Calculated properties

The nearest metal to an H on metal at an O vacancy holding one H (charge +1) in amorphous Ga-Zn-O with Ga:Zn = 1:5 was studied in HSE06 on r2SCAN geometries (remark: such values missed their lab check; a learned potential made the glass; some sites include a lasting rearrangement of the glass), where its average magnitude of C_Q(⁶⁷Zn) over 4 such Zn sites equals 15.4 MHz, its minimum magnitude of the ⁶⁷Zn quadrupolar coupling constant C_Q over 4 sites where that atom is Zn equals 11.3 MHz, its max abs(C_Q) of ⁶⁷Zn over 4 sites where the atom is Zn equals 18.2 MHz and its ⁶⁷Zn C_Q magnitude std. dev. (1σ, 4 Zn sites) equals 3.0 MHz.

splitting of CH3NC(CH3)(O)NCH3* into co-products CH3NC(CH3)O* and CH3N* on the (111) face of iridium was studied in harmonic transition-state theory on RPBE//rev-vdW-DF2, where its base-10 logarithm of the forward reaction rate constant in s⁻¹ at 200 °C equals 10.5, its base-10 logarithm of the forward reaction rate constant in s⁻¹ at 300 °C equals 11.0, its base-10 logarithm of the forward reaction rate constant in s⁻¹ at 400 °C equals 11.4 and its log10 of the reverse rate constant in s⁻¹ at 300 °C, per site at unit coverages equals -6.8.